δ-AuSn ((11-20) in-plane biaxial strain of +0.8%) was studied in DFT (PBEsol), where its strain component in the direction normal to (11-20) equals -1.045 %.
wurtzite BP in P63mc (-3.6% biaxial strain in the (11-20) plane) was studied in DFT (PBEsol), where its strain component in the direction normal to (11-20) equals 1.050 %.